reduced-density amorphous InGaZnO₄ (ρ = 5.53 g cm⁻³), O atom (of a hydroxyl; neighbours Ga at 1.87 Å (which has 4 O), In at 2.22 Å (6 O); H at 0.980 Å; 0.98 Å from the defect) at interstitial H (charge +1; as a hydroxyl; nearest metals Ga at 2.4 Å, In at 2.7 Å, Ga at 2.8 Å, Zn at 2.9 Å and Ga at 2.9 Å), convolved with a 1 eV broadening function, energies calibrated on the observed peak of ZnO; r²SCAN with half a core hole (remark: not checked against measurements; a learned potential made the glass); O K-edge peak absorption cross section (single peak): 1.65 Mb
amorphous mixed oxide of indium, gallium and zinc in the atomic proportions 1:3:2, O atom (neighbours Ga at 1.85 Å (which has 4 O), Ga at 1.99 Å (4 O), Zn at 1.99 Å (4 O), In at 2.37 Å (5 O); 2.45 Å from the defect) at an O vacancy (charge 0; the missing O was bonded to 2 In and 1 Ga; nearest metals In at 1.6 Å, Ga at 1.9 Å, In at 2.0 Å, Ga at 3.2 Å and Ga at 3.2 Å), convolved with a 1 eV broadening function, energies calibrated on the observed peak of ZnO; LAK with a full core hole on r²SCAN geometries (remark: not checked against measurements; a learned potential made the glass); O K-edge XAS peak cross-section (1st of 3 peaks): 0.94 Mb; O K-edge XANES peak height (absolute cross section, 2nd of 3 peaks): 1.10 Mb; O K-edge XAS peak height (absolute cross section, 3rd of 3 peaks): 0.40 Mb